Simulation summary

Crystal	Space group	Case	Theory	Formation energy of a 5 nm particle, from slabs that a learned potential relaxed and DFT didn't [eV per atom]
lithium palladium hydride (Li$_2$Pd$_2$H)	P4/mmm	face: (0 0 1)	r2SCAN, with faces that a learned potential relaxed and DFT didn't	-0.283
Ruddlesden-Popper Sr$_3$Mn$_2$O$_7$	-	face: (0 0 1)	r2SCAN, with faces that a learned potential relaxed and DFT didn't	-2.600